- Cd₂SnGeAs₄ (space group C2): HSE06 (remark: doubtful: it includes the strain energy of another functional's geometry) energy of mixing from CdSnAs2 and CdGeAs2 in the I-42d structure 2.747 meV/atom